DFT results

* GdY$_5$ in Amm2, #38: r2SCAN near-Fermi-level density of states (DOS, window half-width ≈ 0.2 eV) 0.832 states/eV per atom, spin polarization near E$_F$ -5.19 %, largest single-site spin moment (m$_{max}$) 7.660 μB
* In10Al2AsPSb10 in P1: MACE-MPA-0 (machine-learned potential) G$_H$ 18.62 GPa, Young's modulus E in the Hill approximation 48.95 GPa, maximum zone-centre phonon frequency ω$_{max}$ of the modelled cell 288.4 cm^-1, E$_{mix}$ (ref. In$_5$AlPSb$_5$ and In$_5$AlAsSb$_5$, both Cm) -0.456 meV per atom, Poisson's ratio (Hill) 0.315, estimated Vickers hardness (empirical correlation) 2.812 GPa
* ordered In$_{0.5}$Ga$_{0.5}$N(010) surface in Pmc2$_1$, #26, 17.5 Å thick film: PW91 ionization energy 5.0 eV
* GaAlB2N4 in P3m1, (11-20) surface, 4.3 Å film: LDA ionization energy 5.2 eV
* indium bismuthide(110) surface in F$\bar{4}$3m, #216, 11.9 Å thick film: PBE (remark: doubtful) near-Fermi-level density of states (DOS, window half-width ≈ 0.2 eV) 0.037 states/eV per atom
* CsAgF3 perovskite in I4/mcm, Cl substituting for F (6-fold site), 16.7% Cl: PBE near-Fermi-level density of states (DOS, window half-width ≈ 0.4 eV) 0.171 states/eV per atom
* CuSi$_2$N$_3$(110) surface in Cmc2$_1$, #36, 9.5 Å thick film: PBEsol CBM depth below vacuum 2.6 eV
* Sc5GaN6 in P-3m1, Hf substituting for Sc (site 3 of 3), 1 in 20: r²SCAN+D3(BJ) (remark: doubtful) substitution energy -0.3 eV
* SnGe$_2$Se$_3$ in P3m1, #156: rSCAN (remark: doubtful: it includes the strain energy of another functional's geometry) formation enthalpy -0.2 eV per atom
* ordered Sn$_{0.25}$Si$_{0.75}$O$_2$ in P2/m, #10, nitrogen atom occupying an oxygen lattice site (N$_{O}$) (site 4 of 4), N doping level: 12.5%: PBEsol total spin moment per cell 1 μB, largest single-site spin moment (m$_{max}$) 0.303 μB
* TiSi$_2$O$_6$ in C222, #21, neutral vacant titanium site (Va$_{Ti}$), relative to the pure elements, supercell of 36 atoms: MACE-MPA-0 (machine-learned potential) formation energy 16.6 eV
* trigonal Ag1 Cr2 K1 O8 Rb2 in #164: PBE (remark: doubtful) average electron effective mass 6.67 m₀
* WZ aluminum arsenide, neutral hydrogen in an interstitial position (H$_{i}$), supercell size: 36 atoms: r2SCAN theoretical widest DOS gap near the Fermi level E$_F$ 2.027 eV, theoretical occupied-unoccupied gap 0.000 eV [measured: undoped AlAs (phase not stated): band gap = 2.23 eV (4 K, indirect)]
* CoCuSi$_2$ in Pmc2$_1$, #26: PBEsol near-Fermi-level density of states (DOS, window half-width ≈ 0.4 eV) 0.314 states/eV per atom
* Ti$_5$SiN$_8$ in I$\bar{4}$, #82, neutral vacant titanium site (Va$_{Ti}$) (site 1 of 2), supercell size: 28 atoms: revPBE largest single-site spin moment (m$_{max}$) 0.495 μB
* TaSTe in F$\bar{4}$3m, #216: PBE cell length a 10.64 angstrom, mass per unit volume 7.521 g cm⁻³, mean nearest-neighbour distance 2.596 angstrom, shortest interatomic distance d$_{min}$ 2.430 angstrom